Simulation summary

Crystal; Space group; Case; Theory; HSE06 minimum direct VB1–VB2 splitting near the VBM [eV]
sodium indium sulfide NaInS2; No. 166; carriers: holes; hybrid DFT (HSE06); 0.04
calcium yttrium oxide CaY2O4; No. 62; carriers: both; hybrid DFT (HSE06); 0.00